* Pd2GaSb (Pmn21), (100) surface, 3.7 Å film: GGA-PBEsol surface energy σ 1.07 J m-2